Formula, Space group, Case, Method, Result
CsHf6Te2Se2, P4mm, -, r2SCAN+rVV10, formation energy -0.9 eV/atom
CaGaGeN3, Cc, -, HSE06, theoretical direct gap E_g^dir 3.85 eV; theoretical energy gap including spin-orbit interaction 3.85 eV
scheelite SrWO4, I41/a, (001) surface, "HSE06, as a correction to r2SCAN+rVV10", E_vac − E_VBM (HSE06) 8.34 eV; E_vac − E_C (HSE06) 2.28 eV
alpha-copper(I) gallium oxide, -, -, r²SCAN, modulus of rigidity (G) 66 GPa; modulus of elasticity 176 GPa